When BaTaO₃ (space group P4/mmm) is calculated with HISS+SOC, the density of states within about 0.4 eV of the Fermi energy is 0.197 states/eV per atom.